Calculated properties

| Compound | Space group | Method | Remark | Result |
|---|---|---|---|---|
| ZrTaV4 | I212121 | DFT-PBEsol | - | density 8.633 g/cc; mean nearest-neighbor separation 2.620 Å; length of lattice vector a 7.142 Å; b 7.147 Å; lattice constant c 14.35 Å |
| NbMn8Fe3 | P3m1, #156 | DFT-PBEsol | doubtful | density 8.639 g/cc; mean nearest-neighbor separation 2.346 Å; length of lattice vector a 4.556 Å; lattice constant c 7.486 Å; average of the 16 shortest interatomic distances from the Fe site 2.693 Å |
| Ba3GaO4F | I4/mcm, #140 | DFT-HSE06 | - | density 6.127 g/cc; mean nearest-neighbor separation 2.242 Å; length of lattice vector a 7.225 Å; lattice constant c 11.73 Å; average of the 4 shortest interatomic distances from the Ga site 1.869 Å |
| Cd2Al | Immm, #71 | DFT-r2SCAN | - | density 6.827 g/cc; mean nearest-neighbor separation 2.916 Å; length of lattice vector a 2.916 Å; b 4.330 Å; lattice constant c 9.703 Å; mean radius of the first coordination shell around the cadmium site 3.124 Å |